Calculated properties

Task: estimate the HSE06 result for Sc5GaN6 (space group Cm) (remark: doubtful: it includes the strain energy of another functional's geometry).
Answer: mixing energy relative to GaN and ScN in the F-43m structure 38.48 meV/atom

Q: What does r2SCAN+D3(BJ)-ATM give for ScGa5N6 (space group Cm) (remark: doubtful: it includes the strain energy of another functional's geometry)?
A: The mixing energy relative to GaN and ScN in the F-43m structure is 38.38 meV/atom.

Task: estimate the r2SCAN+D3(BJ)-ATM result for ScGaN2 (space group P1) (remark: doubtful: it includes the strain energy of another functional's geometry).
Answer: mixing energy relative to GaN and ScN in the F-43m structure 69.46 meV/atom